Calculated properties

Crystal	Symmetry	Case	Theory	Remark	Result
Si vacancy close to the SiO$_{2}$/strained Si$_{0.75}$Ge$_{0.25}$(001) interface (in-plane lattice constant of Si)	-	at a depth of 2.2 Å in the Si$_{0.75}$Ge$_{0.25}$ from interface 1, with 1 Ge + 3 Si as nearest neighbors	TASK	one site in one model; includes a wider rearrangement of the stack; the carrier is trapped on other atoms nearby; its rebonding leaves an atom further out short of a bond; not converged with the cell's size; the same calculation in HSE06 missed its lab check	thermodynamic charge transition level ε(0/-1) referenced to the Si$_{0.75}$Ge$_{0.25}$ valence band maximum 0.66 eV
alpha-Al2O3	R-3c	Cl on O's site next to La on Al's site, charge 0, spin 1/2, about C1 symmetry, nucleus: Al with 6 O at 1.80 to 2.03 Å, 4.9 Å from the atom with the most spin	HSE06	this charge is never the stable one; the isotropic part lacks core polarization	isotropic component of the aluminum-27 hyperfine interaction 42.1 MHz; ²⁷Al anisotropic hyperfine constant b (A∥ = a + 2b) 1.30 MHz
reaction Ir(EtCp)(cod)* → Ir(cyclo[CCH2CH2CHCHCH2CH2CH])(EtCp)* + H* on Ir(211) precovered with 5.5 H per nm²	-	1.82 nm² cell, cod: 1,5-cyclooctadiene	harmonic transition-state theory on rev-vdW-DF2	this method missed its lab check on clean surfaces' barriers; an adsorbate's ring lies on the surface, and has nearly left its metal; the barrier may be far too high, as the path may not begin at the reactant's lowest pose; may be too fast, as any rise to the separated fragments isn't counted	200 °C forward rate constant, log10(k/s⁻¹) 6.9; 300 °C forward rate constant, log10(k/s⁻¹) 8.0; 400 °C forward rate constant, log10(k/s⁻¹) 8.8
reaction Al(CH3CH(CH2)CH3)3I* + Cu* → Al(CH3CH(CH2)CH3)2I* + Cu(CH3CH(CH2)CH3)* on Al/Cu-terminated η2-CuAl(001) (axes b < c < a)	-	-	rev-vdW-DF2	DFT didn't follow the whole path	d(Al–C) at the transition state for the bond being cleaved 2.29 Å; C···Cu distance in the TS geometry (bond making) 3.19 Å; ν$_{imag}$ of the transition state (magnitude, slab frozen) 273 cm-1; q$_{Bader}$(ads) at the TS -1.57 e; E$_{ZPE}$(TS) − E$_{ZPE}$(IS) -0.02 eV
o-ZrO$_{2}$ (Pca2₁, polar)	-	biaxial strain +3% in the (011) film plane, domain-wall-free switching through Pbcm with oxygen anions penetrating the cation planes	r2SCAN+rVV10	this method missed its lab check; real films switch at far lower fields	theoretical intrinsic coercivity from the steepest slope of the polarization-reversal path, forward 12.5 MV/cm; intrinsic coercive field for backward switching, from the steepest slope of the energy path 12.5 MV/cm
amorphous In-Ga-Zn-O (In:Ga:Zn = 1:3:6)	-	O atom (neighbours Zn at 2.04 Å (which has 4 O), Ga at 2.07 Å (5 O), In at 2.17 Å (5 O), In at 2.24 Å (6 O)), quenched structure 6, no defects, broadening of 1 eV, energy axis shifted so the ZnO peak matches experiment	LAK with a full core hole on r2SCAN geometries	such values missed their lab check; a learned potential made the glass	oxygen K-edge photoabsorption onset (defined by σ reaching 0.25 Mb) 531.82 eV; absorption-weighted mean photon energy ⟨E⟩ at the O K edge from 528 to 548 eV 538.10 eV; X-ray absorption peak energy E$_{p}$ (O K edge, 1st of 3 peaks) 534.1 eV; O K-edge absorption peak energy (2nd of 3 peaks) 537.3 eV; O K-edge XANES peak position (peak 3 of 3) 543.5 eV
non-crystalline In-Ga oxide of metal composition In:Ga = 2:1	-	O atom (neighbours Ga at 1.80 Å (which has 4 O), Ga at 1.82 Å (4 O), In at 2.20 Å (6 O); 2.54 Å from the defect) at an O vacancy (charge +2; the missing O was bonded to 1 In and 2 Ga; nearest metals Ga at 2.6 Å, In at 2.7 Å, In at 2.9 Å, Ga at 2.9 Å and Ga at 3.5 Å), spectrum broadened by 1 eV, photon energies calibrated using the experimental ZnO peak	LAK with a full core hole on r2SCAN geometries	not checked against measurements; a learned potential made the glass; includes a lasting rearrangement of the glass	O K-edge XAS peak cross-section (1st of 4 peaks) 0.86 Mb; O K-edge XAS peak cross-section (peak 2 of 4) 0.89 Mb; O K-edge XANES peak cross-section (peak 3 of 4) 0.90 Mb; O K-edge absorption cross section at the 4th of 4 peaks 0.40 Mb
HfZrO4	Pc	vacancy of O next to a vacancy of O, on the O site with 2 Hf + 1 Zr neighbours at a mean 2.11 Å and the O site with 2 Hf + 2 Zr neighbours at a mean 2.19 Å, net spin 1 μB at charge -1 and 0 μB at charge -2, in a metastable form at charge -1	HISS + one-dimensional multiphonon theory with HSE06 coupling	one charge is never the lowest (negative U); such values missed their lab check badly, and real capture can be far faster	σ$_{n}$(T = 300 K) for direct multiphonon capture of an electron at a defect of charge -1 9.4e-16 cm²
bare Ru(0001) surface	-	band of the torsion of CH3 bonded to three Ru (one mode per cell) at the reacting site after the step AlMe2(OiPr) → AlMe(OiPr)* + Me*, A$_{cell}$ = 1.0 nm²	r2SCAN+rVV10	such values missed their lab check in r2SCAN+rVV10; the product may have lower forms	vibrational frequency in the harmonic approximation 482 cm-1; harmonic wavenumber ν̃ of the deuterated analogue (D instead of H) 343 cm-1
2H-MoTe$_{2}$ (P63/mmc) doped on the Te site to As/(As + Te) = 6.25% (1.6×10²¹ cm⁻³)	-	non-SOC calculation, bulk layered phase, ordered array of charge-neutral dopants, undoped lattice constants from r2SCAN+rVV10	HSE06 on r2SCAN+rVV10 geometries	not checked against measurements; its carriers are neither clearly free nor bound	shift of the conduction band minimum on doping, referenced to the host atomic cores 0.083 eV; spectral weight P$_{Km}$(k) of the conduction band edge state 93 %; As contribution to the conduction band minimum 0.6 %
pristine Ni(111)	-	ordered monolayer of the alkyne C10H18 (R-C≡CH → RCC* + ½ H2, R = octyl), molecules packed at 4.81 per nm², 1 to a cell	rev-vdW-DF2	this kind of calculation missed its lab check; such tilts were far too large	polar angle of the tail axis measured from the substrate normal 24 °
amorphous In-Zn oxide (In:Zn = 5:1)	-	O atom (bonded to 3 In at 2.09 to 2.21 Å), defect-free, quenched sample 7	r2SCAN	such values missed their lab check; a learned potential made the glass	¹⁷O quadrupolar coupling constant C_Q -2.18 MHz; EFG tensor asymmetry 0.86
niobium subnitride (Nb$_{2}$N)	P$\bar{3}$1m, #162	Ir impurity, Δμ$_{i}$ ≤ 0 and vacancy E$_{f}$ ≥ 0 as the only bounds on the rich limits, no limits from other compounds	optB86b-vdW on r2SCAN geometries	not checked against measurements; a lower, disordered structure isn't counted; this route is in doubt	equilibrium interstitial diffusion activation energy Q in the Nb-rich limit, measured from its lowest-energy site 3.80 eV; equilibrium interstitial diffusion activation energy Q in the N-rich limit, measured from its lowest-energy site 5.37 eV
Ge(110), with one H on each top Ge atom	-	etch step Cl2(g) → Cl (on a further Ge) + Cl (on the site's own Ge and its neighbour Ge), with the surface's Ge-Ge and Ge-Ge (the named bond) parted (the first reaction of Cl2 near the Ge-Ge chain bond of (*Ge)(*GeH)2GeCl), 1.36 nm² cell	RPBE//r2SCAN+rVV10	r2SCAN+rVV10 missed its lab check on barriers; another bond may react more easily	activation energy from the adsorbed state 0.68 eV; transition state energy E$_{TS}$ referenced to the free reactants 0.77 eV; reverse barrier 0.91 eV; overall energy barrier (largest rise from any state to a later one) 0.77 eV
gallium monoarsenide (GaAs)	-	N–Se complex (N$_{As}$–Se$_{As}$), defect charge +1, Cs point symmetry	HSE06 at r2SCAN's lattice	-	mean N–Ga distance over 4 neighbors of the defect N atom in a 64-site cell with one k-point 2.073 Å
molybdenum (Mo)	Im$\bar{3}$m, #229	randomly distributed Rh_Mo substitutional defects, c = 12.0/100 per lattice site, no phonons, direction-averaged	PBEsol + Kubo-Greenwood	-	ρ$_{res}$ 44.9 micro-ohm cm; concentration-normalised residual resistivity of the defects 3.7 μΩ cm per % of sites